First-principles data

When Zn substituting for Sn in YRh3Sn2 (P6mm) (1 in 12) is calculated with DFT (PBEsol), the DOS near E_F (about ±0.4 eV) is 0.397 states/eV per atom. When neutral Zn_Mg in MgCdZnO₃ (P4̄m2) (48-atom supercell) is calculated with hybrid DFT (HSE06), the calculated widest gap in the density of states around E_F is 2.209 eV and the calculated E_LUMO − E_HOMO is 2.209 eV. We ran DFT (PBEsol) on Zn_Ga in Ti₆Ga₂C (Fm3̄m) (on 1 of 8 sublattice sites) (remark: doubtful: the average over energy may be far from the value at the Fermi level itself, and can even change the other way) and found that its spin polarization ratio near the Fermi energy is -1.16 %. When Ca substituting for Zr in Zr4Co7Ge6 (Im-3m) (1 in 8) is calculated with AM05 (remark: doubtful: the average over energy may be far from the value at the Fermi level itself, and can even change the other way), the DOS near E_F (about ±0.4 eV) is 0.506 states/eV per atom. When Fe₄Pt₃Ni₇ (P4/mmm) is calculated with DFT (r2SCAN), the DOS near E_F (about ±0.4 eV) is 0.861 states/eV per atom, the spin polarization ratio near the Fermi energy is -58.65 % and the highest spin moment of any atom is 2.976 Bohr magnetons. When the Sc₆MoAs₂(101̄0) surface (P6̄2m) (film 18.8 angstroms in thickness) is calculated with DFT (r2SCAN), the surface energy is 1.04 J/m^2. When RhAu₂Zn₃ (P4/mmm) is calculated with r2SCAN+SOC, the volume is 14.8 Å³/atom. We ran hybrid DFT (HSE06) on B substituting for N (site 3 of 3) in Hf3ZrN3 (R3m) (1 in 12) and found that its DOS near E_F (about ±0.4 eV) is 0.350 states/eV per atom. When the Ta₂WMoC₄(112̄0) surface (P3m1) (film 4.4 angstroms in thickness) is calculated with DFT (r2SCAN), the surface energy is 3.28 J/m^2. When a 2D sheet of HfSnSSe₃ (Pm) (N = 2 layers) is calculated with HSE06+D3(BJ), the ionization potential (IP) is 6.52 eV. When the Ca₈RhAg₂(1 0 0) surface (C2/m) (film 8.7 angstroms in thickness) is calculated with DFT (r2SCAN), the mean NN distance is 2.947 Å, the slab thickness between the outermost nuclei is 8.190 Å and the minimum interatomic distance is 2.872 Å. When the (0 1 0) face of Al₂Te₃ (aluminium telluride) (Cc) (film 12.7 angstroms in thickness) is calculated with DFT (r2SCAN), the electron affinity χ is 3.88 eV. When the SrNiGa₃(1 0 0) surface (I4mm) (film 4.3 angstroms in thickness) is calculated with DFT (PBEsol), the calculated band gap E_g is 0.00 eV. When a film with its surfaces parallel to the (112̄0) planes of BaRhTeO₆ (ca. 8 Å thick, in the ordered crystal's own setting, outermost O sites occupied by Se) is calculated with hybrid DFT (HSE06), the E_vac − E_F is 5.58 eV. We ran DFT (r2SCAN) on Ca₇PbO₄Po₄ (I4̄2m) and found that its volume is 24.6 Å³/atom. When the (10-10) surface of α-UO3 (P-3m1) (13.0 Å film) is calculated with r2SCAN+D3(BJ) (remark: doubtful: it includes the strain energy of another functional's geometry), the surface energy is 0.86 J/m^2.